First-principles data

compound	space group	system	functional	result	lab value
trigonal Zn₂Cd₃MgSe₆	P3m1	+2.4% biaxial strain in the (11-20) plane	DFT-HSE06	computed band gap Eg 1.6 eV	-
ilmenite-type zinc metatitanate	-	+2.25% uniaxial strain along [0001]	B3LYP	computed minimum vertical band gap 5.016 eV	unstrained ZnTiO3 (R-3): band gap = 3.1 eV
ZnTlAlSeS2Te	P1	-	DFT-PBEsol	heat of formation -0.5 eV per atom	-
rhombohedral AuLiH₂	R3̄m	+1.5% uniaxial strain along [0001]	DFT-r2SCAN	volume per atom 11 Å³ per atom	-